r2SCAN+rVV10 predicts that AcGaS3 (C2/m) has a volume of 24.4 Å³/atom.

r2SCAN+rVV10 predicts that LiBaYCl6 (P-31c) has a Vzz at the Li nucleus of -0.017 ×10²¹ V/m², a quadrupole asymmetry parameter for lithium of 0.00, an absolute value of the nuclear quadrupole coupling constant of lithium of 0.016 MHz, a highest Li NQR frequency of 0.008 MHz, a Vzz at the Ba nucleus of -1.70 ×10²¹ V/m² and a quadrupole asymmetry parameter for barium of 0.00.

r2SCAN+rVV10 gives Br6KNaNb (P-31c) a Vzz at the Br nucleus of 19.6 ×10²¹ V/m², a quadrupole asymmetry parameter for bromine of 0.40, an absolute value of the nuclear quadrupole coupling constant of bromine of 146 MHz and a highest Br NQR frequency of 75.1 MHz.

r²SCAN gives AgLa2Ni (P4/mmm) a L* of 78, an a* value of -4, a colour coordinate b* of 6 and a CIELAB chroma of 8.

r²SCAN gives CLa8NiRh2 (P2/m) a Bader partial charge averaged over La sites of 0.96 e, a Bader partial charge averaged over Ni sites of -1.78 e, a Bader partial charge averaged over Rh sites of -1.94 e and a Bader partial charge averaged over C sites of -2.06 e.

r²SCAN predicts that F6PdRb3 (P21/c) has a distance between the nearest palladium and fluorine atoms of 1.96 angstrom and a distance between the nearest rubidium and fluorine atoms of 2.67 angstrom.

r²SCAN predicts that CNb2Se (P63/mmc) (remark: metallic, and in good metals electrons carry most of the heat) has a Pugh's ratio B/G of 2.07, a longitudinal speed of sound of 5.92 km/s, a vt of 3.21 km/s, an average speed of sound of 3.58 km/s, a Debye temperature of 433 K and a minimum lattice thermal conductivity of 1.1 W/(m K).

HSE06 gives Tl3La3ZrS8 (R-3m) a calculated direct band gap of 1.92 eV, a calculated energy gap including spin-orbit interaction of 1.89 eV and a calculated direct gap Eg,dir with spin-orbit coupling included of 1.89 eV.